| compound | symmetry | case | functional | remark | result |
|---|---|---|---|---|---|
| second transition state in the aqueous cleavage of the Si-Si bond of SiHF-Si on an edge of a ten-atom cage cut from silicon and capped with H, as on a (100) face (a cluster model of silicon) by NH2O⁻ | - | 3 further explicit waters, etchant at 1 mol/L, associative path; at this point: Si-O forms and H transfer | ωB97M-V/SMD//B3LYP-D4 | - | Si(central)–Si(leaving) Wiberg index 0.80; intrinsic atomic orbital partial charge on the central silicon atom 0.98 e; IAO partial charge of the leaving silicon atom -0.06 e; Wiberg index of the developing Si···O bond 0.31 |
| amorphous In-Ga-Zn oxide (In:Ga:Zn = 1:3:2) | - | O atom (neighbours Ga at 1.86 Å (which has 4 O), Ga at 1.92 Å (5 O), In at 2.13 Å (5 O)), defect-free, quenched sample 7, 1 eV broadening, energy scale calibrated to ZnO's measured peak | r2SCAN with half a core hole | such values missed their lab check; a learned potential made the glass | O K-edge XANES onset energy at σ = 0.25 Mb 532.31 eV; centroid energy of the O K-edge absorption spectrum between 528 and 548 eV 538.93 eV; position of the only O K-edge absorption peak 537.3 eV |
| In-Ga-Zn oxide (amorphous, 2:1:3 metal atomic ratio) | - | H atom (neighbours Zn at 1.73 Å (which has 3 O), In at 2.41 Å (5 O); nearest O at 2.80 and 2.81 Å) at an O vacancy holding one H (charge +1; as H on metal; the missing O was bonded to 2 In and 2 Zn; nearest metals Zn at 2.0 Å, In at 2.3 Å, In at 2.3 Å, Zn at 3.0 Å and Zn at 3.1 Å) | LAK on r2SCAN geometries | such values missed their lab check, which had only other elements; a learned potential made the glass | ²H quadrupole coupling constant C_Q 0.041 MHz; η_Q 0.20 |
| α-gallium nitride | - | Fe_Ga-N_i associate, minimum-energy configuration at every charge state | DFT-r2SCAN | not checked against measurements | (0/+) CTL above the VBM 1.02 eV; dε(+1/0)/dP, referenced to the VBM -6 meV/GPa; d[E_C − ε(+1/0)]/dP 41 meV/GPa |
| IrSi (iridium monosilicide) | Pnma | suspended 0.81 nm diameter [100]-oriented nanowire, Ir10Si10 per period, 20 atoms in total | RPBE on rescaled r2SCAN geometries | not checked against measurements; partly reconstructed from the ideal cut | energy ΔE above the bulk crystalline phase (T = 0 K) 0.769 eV/atom; excess energy per unit nominal surface area at 0 K 1.72 J/m2 |
| the reaction SiCl3* → SiCl2* + Cl* on Si-terminated HfSi(210) (axes b < c < a) | - | - | r2SCAN+rVV10//rev-vdW-DF2 | not checked against measurements | Δ_rE for separately adsorbed species -0.30 eV |
| amorphous In-Ga oxide (In:Ga = 1:2) | - | O atom (bonded to 1 In and 2 Ga at 1.84 to 2.10 Å), defect-free, quenched sample 6 | LAK on r2SCAN geometries | such values missed their lab check; a learned potential made the glass | C_Q(¹⁷O) 5.14 MHz |
| a-GaZnO (Ga:Zn = 1:5) | - | Zn atom (bonded to 4 O; to 5 O without the defect; 1.95 Å from the defect) at an O vacancy (charge 0; the missing O was bonded to 1 Ga and 3 Zn; nearest metals Ga at 1.4 Å, Zn at 1.7 Å, Zn at 2.0 Å, Zn at 2.3 Å and Zn at 3.4 Å) | HSE06 on r2SCAN geometries | such values missed their lab check; a learned potential made the glass | QCC C_Q for Zn-67 -32.9 MHz |